First-principles data

Compound	Symmetry	Functional	E_f [eV/atom]
Mo₃Ta	#11	r²SCAN	-0.13
TiZr₂N₃	#139	r²SCAN	-1.89
CuTiF6	P-1	r²SCAN+U	-2.97
Sn₄TiMg	#140	r²SCAN	-0.06
NiYBaSe₃	#63	r²SCAN+rVV10	-1.77
AgBi3O4Cl2	Amm2	r²SCAN	-1.21
BiCaSr₂N	#123	r²SCAN+rVV10	-1.14
BiZrY	#129	r²SCAN+rVV10	-0.72